First-principles data

| Crystal | Case | Method | Remark | Calculated E_LUMO − E_HOMO of the doped cell over the sampled k-points [eV] |
|---|---|---|---|---|
| 4H-SiC (P63mc) with N on 6.25% of the Si sites (3.0×10²¹ cm⁻³) | periodic array of neutral dopants, site beside 4 C (quasi-cubic), at the undoped r2SCAN lattice, site symmetry m, no spin-orbit coupling | HSE06 on r²SCAN geometries | not checked against measurements; another form is close in energy, and other methods may prefer it | 0.745 |